Simulation summary

crystal; symmetry; case; theory; result
(103) tetragonal Mg6GeSb surface; P4/nmm; -; DFT-r2SCAN; surface formation energy 0.62 J m⁻²
(210) orthorhombic CoPtSi surface; Pnma; -; DFT-r2SCAN; surface formation energy 1.47 J m⁻²
rhombohedral Sc2Al4WO12; R-3; -; DFT-r2SCAN; V/N 9.8 Å3/atom
orthorhombic Er3Fe2C3; Pnma; double counting: fixed, bands: r2scan, kelvin: 600; r²SCAN+DMFT at 600 K with a fixed double counting, paramagnetic, with an assumed rate for phonons; "ρ(T = 600 K) calculated within DMFT 220 μΩ·cm; paramagnetic DMFT Seebeck coefficient at 600 K -17 μV/K"